First-principles data

Crystal	Symmetry	Theory	Net magnetic moment [μB/atom]
Ag1 F4 O2 Re1	#113	r2SCAN+rVV10	0.00
RbCd4As3	P4/mmm	DFT-r2SCAN	0.00
BaAg4As2	R-3m	DFT-r2SCAN	0.00
RbIr2As2	I4/mmm	DFT-r2SCAN	0.00
LaAgNb4O12	Pmc21	DFT-r2SCAN	0.00
TlBa2NbO6	I4/m	DFT-r2SCAN	0.00
Ti4NiH5 (titanium nickel hydride)	#115	DFT-r2SCAN	0.00
Sc2Ir6C	Fm-3m	r2SCAN+rVV10	0.00